Computed values

Task: estimate the r²SCAN result for IrTiBaO₆ in P312.
Answer: magnetization M 0.00 μ_B/atom

Q: What does r2SCAN+U give for ReMoBiNaO₈ in I4̄?
A: The magnetization M is 0.00 μ_B/atom.

Q: What does r2SCAN+U give for PuOF₂ in C2/c?
A: The magnetization M is 1.00 μ_B/atom.

Q: What does r²SCAN give for Sr2BeUS5 in Cmc21?
A: The magnetization M is 0.00 μ_B/atom.

Task: estimate the r2SCAN+U+rVV10 result for NaTlFe2I8 in C2/m.
Answer: magnetization M 0.00 μ_B/atom

Q: What does r²SCAN give for Rh₅RuCr₆ in Immm?
A: The magnetization M is 0.00 μ_B/atom.

Q: What does r2SCAN+U give for VNbF₆ in P1̄?
A: The magnetization M is 0.50 μ_B/atom.

Task: estimate the r²SCAN result for NbMnCo2 in Fm-3m.
Answer: magnetization M 1.51 μ_B/atom

Q: What does r²SCAN give for TcLi₂F₇ in C2/c?
A: The magnetization M is 0.00 μ_B/atom.

Q: What does r²SCAN give for Al₅TiZr₆ in Immm?
A: The magnetization M is 0.00 μ_B/atom.

Task: estimate the r2SCAN+rVV10 result for CuN₂H₆Cl₂ in Cmcm.
Answer: magnetization M 0.00 μ_B/atom

Q: What does r2SCAN+U give for MnZn₂K₃F₉ in P4/mmm?
A: The magnetization M is 0.00 μ_B/atom.